Simulation summary

r2SCAN+D3(BJ)-ATM predicts that a freestanding sheet of In8TeS2Se5 (remark: doubtful) has an ionisation energy of 6.1 eV. DFT-PBEsol gives a neutral Sc vacancy (site 3 of 3) in Sc5AlN6 (space group Pmmm) (48-atom cell) (remark: doubtful) a M_tot per cell of 0.948 μ_B. r2SCAN+rVV10 gives a neutral N interstitial in HfZr2N3 (space group P-6m2) (supercell size: 48 atoms, reference: pure elements) (remark: doubtful: it includes the strain energy of another functional's geometry) an energy of formation of 2.6 eV. DFT-PBEsol predicts that Y2CoZn (space group P4/mmm) has a bulk elastic modulus of 77 GPa.